{"compound": "CsMnI2Cl", "space_group": "P4/mmm", "method": "r²SCAN+U+rVV10", "ΔH_f [eV/atom]": -1.45}
{"compound": "Rb3SbSe4", "space_group": "I-43m", "method": "r²SCAN+rVV10", "ΔH_f [eV/atom]": -1.02}